Compound, Space group, Case, Functional, Remark, Result
pseudomorphic Al0.25Ga0.75N on GaN(0001), -, N atom (bonded to 1 Al at 1.91 Å and 3 Ga at 1.94 to 1.96 Å; 3.2 Å from the defect's centre; 4.1 Å into the Al0.25Ga0.75N from the interface at the N face (000-1) of GaN) at an N vacancy (charge +1; 4.1 Å into the Al0.25Ga0.75N from the interface at the N face (000-1) of GaN) in a stack, HSE06 ΔSCF, atoms' shifts narrowly missed their lab check; one small model of the interface; the alloy is an ordered stand-in, N 1s core-level shift relative to the same atom in the defect-free structure 0.39 eV
bare β-Si3N4(0001), -, "N atom (bonded to C and W, and to Si of the surface) of intact adsorbed W(NtBu)2(NMe2)2, coverage 0.67 per nm²", r2SCAN ΔSCF on r2SCAN+rVV10 geometries, "not checked against measurements; the surface is metastable, as it has a lower form; partly dissociated, with a bond stretched by over 18%; less sure, as electrons probably drifted into a level that the hole pulls down", core-level N 1s binding-energy shift (relative to N bonded to C and W in gaseous W(NtBu)2(NMe2)2) 0.71 eV; final-state (screening) part of the N 1s shift (relative to N bonded to C and W in gaseous W(NtBu)2(NMe2)2) -1.03 eV
bare (-111) surface of monoclinic HfO2, -, "N atom (bonded to 2 C and Sn; one of 2 alike) of intact adsorbed Sn(NMe2)4, at a coverage of 0.76/nm²", HSE06 ΔSCF on r2SCAN+rVV10 geometries, not checked against measurements, N 1s CLS w.r.t. N coordinated to 2 C and 1 Sn in a free Sn(NMe2)4 molecule -0.97 eV
Ru(0001) with 1 ML of H in fcc sites, -, "N atom (in a molecule with no bond to the surface; bonded to 2 C and Si; one of 2 alike) of intact adsorbed SiMe2(NMe2)2, at a coverage of 0.99/nm²", r2SCAN ΔSCF on r2SCAN+rVV10 geometries, "not checked against measurements; at best metastable, as a reacted form is lower; the hole is probably overscreened in this small cell", "work-function-corrected N 1s BE shift (adsorbate-free surface Φ added) relative to N bonded to 2 C and Si in gas-phase Me2Si(NMe2)2 -0.53 eV; final-state (screening) part of the N 1s shift (relative to N bonded to 2 C and Si in gaseous SiMe2(NMe2)2, after adding the adsorbate-free surface's work function) -1.74 eV"
layer of SiO2 on top of Si3N4, -, N atom (bonded to 3 Si at 1.69 to 1.80 Å; 2.8 Å from the defect's centre; 1.5 Å into the amorphous Si3N4 from the interface) at an N dangling bond (backed by two Si) with Se in place of the N (charge 0; 4.2 Å into the amorphous Si3N4 from the interface) in a stack, PBEsol ΔSCF on HSE06 geometries, atoms' shifts narrowly missed their lab check; one small model of the interface, "N 1s core-level shift relative to the same atom in the defect-free structure -0.25 eV; initial-state contribution to the N 1s core-level shift relative to the same atom without the defect -0.12 eV; N 1s chemical shift due to final-state effects, relative to the same atom in the defect-free system -0.13 eV"
bare wurtzite ZnO(10-10), -, "N atom (in C9H24HfN3; bonded to 2 C and Hf) of the adsorbed product of the step Hf(NEtMe)4 → Hf(NEtMe)3* + NEtMe*, coverage 0.75 per nm²", r2SCAN ΔSCF on r2SCAN+rVV10 geometries, not checked against measurements; the product may have lower forms, ΔBE(N 1s) relative to N bonded to 2 C and 1 Hf in Hf(NEtMe)4(g) 0.07 eV
α-cristobalite SiO2(101) with 4.9 single silanols per nm², -, "N atom (in C6H18HfN3; bonded to 2 C and Hf; one of 2 alike) of the adsorbed product of the step O-Hf(NEtMe)3* + NH3 → O-Hf(NH2)(NEtMe)2* + HNEtMe (earlier: Hf(NEtMe)4 binds at O-H and loses NEtMe as HNEtMe), coverage 0.61 per nm²", PBEsol ΔSCF on r2SCAN+rVV10 geometries, not checked against measurements; the product may have lower forms, ΔBE(N 1s) relative to N bonded to 2 C and 1 Hf in Hf(NEtMe)4(g) 0.10 eV
HfZrO4, Pc, "N on O's site next to Sc on Hf's site, polar orthorhombic phase, Hf and Zr in alternate (001) planes, charge 0, on the O site with 2 Hf at 2.04 to 2.13 Å and 1 Zr at 2.17 Å, atom: N with 1 O at 1.52 Å, 1 Hf at 2.13 Å, 1 Sc at 2.21 Å and 2 Zr at 2.25 to 2.84 Å, part of the defect", HSE06 ΔSCF on r2SCAN geometries, such values missed their lab check, N 1s core-level shift with respect to N_O in the -1 charge state 2.34 eV
bare Cu(111), -, "N atom (in C4H12N2Ti; bonded to 2 C and Ti; one of 2 alike) of the adsorbed product of the step Ti(NMe2)3* → Ti(NMe2)2* + NMe2* (earlier: Ti(NMe2)4 dissociates at its bond to NMe2), coverage 1.14 per nm²", RPBE ΔSCF on r2SCAN+rVV10 geometries, not checked against measurements; the product may have lower forms; the hole is probably overscreened in this small cell, N 1s binding energy shift with respect to N bound to 2 C and one Ti in gas-phase TDMAT (work function of the adsorbate-free surface added) -0.07 eV
cubic BN, F-43m, "hydrogen–magnesium defect pair (H_i–Mg_B), charge -2, atom: N with 3 B at 1.46 to 1.52 Å and 1 Mg at 1.85 Å, 1.9 Å from the defect", HSE06 ΔSCF on r2SCAN geometries, such values missed their lab check, N 1s core-electron binding energy shift (ΔCEBE) relative to the pristine lattice -3.18 eV
clean (100) surface of TiN, -, "N atom (bonded to 2 C and Ta; N-C 1.44 to 1.46 Å, N-Ta 2.05 Å) of intact adsorbed Ta(NMe2)5, at a coverage of 0.86/nm²", r2SCAN ΔSCF on r2SCAN+rVV10 geometries, not checked against measurements; the hole is probably overscreened in this small cell, "core-level N 1s binding-energy shift (relative to N bonded to 2 C and Ta in gaseous Ta(NMe2)5, a mean over 5 such atoms, after adding the adsorbate-free surface's work function) -1.50 eV; final-state (screening) part of the N 1s shift (relative to N bonded to 2 C and Ta in gaseous Ta(NMe2)5, a mean over 5 such atoms, after adding the adsorbate-free surface's work function) -1.98 eV"
AlN(10-10) slab with each top Al terminated by a single NH2 and each top N by a single H, -, "N atom (in C4H13N2Si; bonded to 2 C and Si; accepting an H bond from N; one of 2 alike) of the adsorbed product of the step N-H* + SiH(NMe2)3 → N-SiH(NMe2)2* + HNMe2, at a coverage of 1.08/nm²", HSE06 ΔSCF on r2SCAN+rVV10 geometries, not checked against measurements; the product may have lower forms, N 1s core-electron binding energy shift (ΔCEBE) from N attached to 2 C and one Si in gaseous (Me2N)3SiH -1.11 eV
a-InGaZnO4 (6.9 OH/nm²), -, "N atom (in C5H14NOSn; bonded to 2 C and Sn, and to Ga of the surface) of the adsorbed product of the step O-Sn(iPr)(NMe2)2* + H2O → O-Sn(iPr)(NMe2)(OH)* + HNMe2 (earlier: Sn(iPr)(NMe2)3 binds at O-H and loses NMe2 as HNMe2), at a coverage of 0.86/nm²", PBEsol ΔSCF on r2SCAN+rVV10 geometries, "not checked against measurements; one small patch, and a learned potential made the glass; the surface is metastable, as it has a lower form; the product may have lower forms", core-level N 1s binding-energy shift (relative to N bonded to 2 C and Sn in gaseous Sn(iPr)(NMe2)3) 0.54 eV
MgO, Fm-3m, "Al on Mg's site next to N on O's site, charge 0, atom: N with 1 Al at 1.90 Å and 5 Mg at 2.07 to 2.14 Å, part of the defect", r2SCAN ΔSCF, such values missed their lab check, "N 1s core-level shift with respect to N_O in the -1 charge state 1.02 eV; initial-state term of ΔE_B(N 1s) (reference: N on the O site, defect charge -1) 0.97 eV; final-state relaxation contribution to the N 1s BE shift (reference: N on the O sublattice at charge -1) 0.05 eV"
bare Ni(111) slab, -, "N atom (in NH2; bonded to 2 H, and to 2 Ni of the surface; one of 2 alike) of the adsorbed product of the step N2H4 → NH2* + NH2* (N2H4 dissociates at its N-N bond), at a coverage of 1.20/nm²", PBEsol ΔSCF on r2SCAN+rVV10 geometries, not checked against measurements; the product may have lower forms, "N 1s CLS (reference: N bonded to 2 H and N in N2H4 gas, adsorbate-free surface WF added) -2.73 eV"
bare Ir(111) slab, -, "N atom (bonded to 2 C and Hf; one of 2 alike) of intact adsorbed Hf(NEtMe)4, at a coverage of 0.63/nm²", r2SCAN ΔSCF on r2SCAN+rVV10 geometries, not checked against measurements, "core-level N 1s binding-energy shift (relative to N bonded to 2 C and Hf in gaseous Hf(NEtMe)4, after adding the adsorbate-free surface's work function) 0.03 eV; initial-state part of the N 1s shift (relative to N bonded to 2 C and Hf in gaseous Hf(NEtMe)4, after adding the adsorbate-free surface's work function) 1.71 eV; final-state (screening) part of the N 1s shift (relative to N bonded to 2 C and Hf in gaseous Hf(NEtMe)4, after adding the adsorbate-free surface's work function) -1.68 eV"
"hydroxylated monoclinic ZrO2(-111), with 4.5 bridging OH per nm²", -, "N atom (in C6H18N3Ti; bonded to 2 C and Ti, and to Zr of the surface; one of 2 alike) of the adsorbed product of the step O-H* + Ti(NMe2)4 → O-Ti(NMe2)3* + HNMe2, coverage 0.75 per nm²", HSE06 ΔSCF on r2SCAN+rVV10 geometries, not checked against measurements; the product may have lower forms, N 1s XPS chemical shift vs. N bonded to 2 C and Ti in gas-phase Ti[N(CH3)2]4 -0.25 eV
clean Si(100)-p(2×2) with buckled dimers, -, "N atom (bonded to 2 C and Ta, and to Si of the surface; N-C 1.49 to 1.50 Å, N-Ta 2.18 Å, N-surface Si 2.00 Å) of intact adsorbed Ta(NMe2)5, at a coverage of 0.85/nm²", r2SCAN ΔSCF on r2SCAN+rVV10 geometries, "not checked against measurements; partly dissociated, with a bond stretched by over 18%; at best metastable, as a reacted form is lower", "N 1s core-level shift vs. N bonded to 2 C and Ta in gas-phase Ta(NMe2)5, averaged over 5 such atoms 2.60 eV; initial-state term of the N 1s BE shift, ref. N bonded to 2 C and Ta in gaseous Ta(NMe2)5 (average of 5 such atoms) 4.31 eV; final-state component of the N 1s XPS shift relative to N with 2 C and Ta neighbors in gaseous pentakis(dimethylamido)tantalum, a mean over 5 such atoms -1.71 eV"
polar-oriented Al0.25Ga0.75N with Si3N4 overlayers, -, N atom (bonded to 2 Si at 1.73 to 1.74 Å and 1 Ga at 1.88 Å; 2.9 Å from the defect's centre; 1.1 Å into the amorphous Si3N4 from the interface at the metal face (0001) of Al0.25Ga0.75N) at an N dangling bond (backed by two Si and one Ga) (charge -1; 1.3 Å into the amorphous Si3N4 from the interface at the metal face (0001) of Al0.25Ga0.75N) in a stack, PBEsol ΔSCF on HSE06 geometries, atoms' shifts narrowly missed their lab check; one small model of the interface; includes this model's interface dipole, N 1s core-level shift (CLS) from the mean binding energy inside the Al0.25Ga0.75N in the absence of the defect -0.99 eV; initial-state part of ΔE_B(N 1s) w.r.t. the mean E_B of interior sites in Al0.25Ga0.75N with the defect absent -1.36 eV; final-state contribution to the N 1s binding-energy shift relative to the mean line inside defect-free Al0.25Ga0.75N 0.37 eV
bare W(110) slab, -, "N atom (bonded to H and 2 C, and to W of the surface) of intact adsorbed HNMe2, at a coverage of 0.88/nm²", PBEsol ΔSCF on r2SCAN+rVV10 geometries, not checked against measurements, "core-level N 1s binding-energy shift (relative to N bonded to H and 2 C in gaseous HNMe2, after adding the adsorbate-free surface's work function) 0.11 eV"